Simulation summary

Formula  Space group  Case  experiment  Functional  Result
titanium oxide (TiO2)  P6222, No. 180  -  TiO2 (rutile, P42/mnm): density = 4.2 g/cm³ (293 K)  DFT (PBE)  crystal density 2.192 g cm⁻³; ⟨dNN⟩ 1.822 angstrom; lattice parameter a 5.756 angstrom; lattice constant c 6.324 angstrom; mean distance between the titanium site and the 4 closest atoms 1.822 angstrom
yttrium hafnium zirconium oxide (Y2HfZrO7)  Cm, No. 8  -  -  DFT (PBE)  crystal density 6.128 g cm⁻³; ⟨dNN⟩ 2.068 angstrom; lattice parameter a 26.80 angstrom; unit-cell edge length b 3.837 angstrom; lattice constant c 5.916 angstrom; angle β between the conventional lattice vectors a and c 94.25 degrees
GeBi2Sb2S7  P-3m1  -  -  rev-vdW-DF2  crystal density 5.465 g cm⁻³; ⟨dNN⟩ 2.736 angstrom; lattice parameter a 3.948 angstrom; lattice constant c 21.58 angstrom; S-site bond distance averaged over the first neighbor shell 2.806 angstrom
ZrOTe  I-4m2  -  -  DFT (PBEsol)  crystal density 6.035 g cm⁻³; ⟨dNN⟩ 2.369 angstrom; lattice parameter a 5.308 angstrom; lattice constant c 9.174 angstrom; mean distance between the tellurium site and the 3 closest atoms 2.733 angstrom
GeTi3O8  C222, No. 21  -  -  DFT (PBEsol)  crystal density 4.253 g cm⁻³; ⟨dNN⟩ 1.908 angstrom; lattice parameter a 5.293 angstrom; unit-cell edge length b 9.596 angstrom; lattice constant c 5.292 angstrom; mean distance between the germanium site and the 6 closest atoms 1.899 angstrom
Pd-Ni-Ag compound PdNiAg2  Pmmm, No. 47  ↑↓↑↓ spin stacking of (001) planes  -  DFT (PBE)  crystal density 10.24 g cm⁻³; ⟨dNN⟩ 2.744 angstrom
hafnium zirconium niobium oxide (Hf2ZrNbO8)  C222, No. 21  -  -  DFT (r2SCAN)  crystal density 6.708 g cm⁻³; ⟨dNN⟩ 2.043 angstrom; lattice parameter a 5.652 angstrom; unit-cell edge length b 10.39 angstrom; lattice constant c 5.642 angstrom; mean distance between the niobium site and the 6 closest atoms 2.043 angstrom
lead zirconium vanadium sulfide (Pb2ZrVS6)  P-3m1, No. 164  -  -  DFT (PBE)  crystal density 5.064 g cm⁻³; ⟨dNN⟩ 2.498 angstrom; lattice parameter a 6.873 angstrom; lattice constant c 6.003 angstrom; mean distance between the lead site and the 9 closest atoms 3.290 angstrom